Computed values

Compound  Space group  System  Method  Remark  Result
reaction Hf(N(CH3)2)4(NH)* → Hf(HN(CH3)2)(N(CH3)2)3N* on Hf/N-terminated HfN(100)  -  -  harmonic transition-state theory on RPBE//rev-vdW-DF2  -  base-10 logarithm of the forward reaction rate constant in s⁻¹ at 200 °C -4.6; base-10 logarithm of the forward reaction rate constant in s⁻¹ at 300 °C -1.7; base-10 logarithm of the forward reaction rate constant in s⁻¹ at 400 °C 0.3; log10 kr (s⁻¹) for the reverse reaction at 300 °C 5.2
tantalum heminitride  P3̄1m, No. 162  K in solid solution, rich limits set by the pure elements or spontaneous vacancies, ignoring other compounds  optB86b-vdW on r²SCAN geometries  the same calculation in r2SCAN missed its lab check  equilibrium activation energy for diffusion by the Ta vacancy mechanism, relative to its most stable site (Ta-rich limit) 6.14 eV; activation energy for Ta-vacancy-mediated diffusion at equilibrium under N-rich conditions, referenced to the most stable site 4.59 eV
zincblende indium monophosphide  -  indium-site sodium (Na(In)), charge -1, spin 1/2, about C3v symmetry, nucleus: P with 4 In at 2.56 Å, 3.86 Å from the atom with the most spin, mean of 3 alike  HSE  the isotropic part lacks core polarization  eigenvalue of A(³¹P) closest to zero 9.42 MHz; intermediate-magnitude principal value of the ³¹P hyperfine tensor 10.2 MHz; ³¹P principal hyperfine coupling constant (largest in magnitude) 65.7 MHz
germanium vacancy close to the interface between SiO₂ and Si₀.₅Ge₀.₅(001) strained to the Si lattice constant  -  2.1 Å into the Si0.5Ge0.5 from interface 1, at a site bonded to 2 Ge + 2 Si  r²SCAN  one site in one model; shallow levels aren't counted; the defect moves or rebonds away from this site; includes a wider rearrangement of the stack; the carrier is trapped on other atoms nearby; its rebonding leaves an atom further out short of a bond  energetically favoured charge state with EF at the top of the Si₀.₅Ge₀.₅ valence band 0.00 e; q (EF at Si₀.₅Ge₀.₅ CBM) -2 e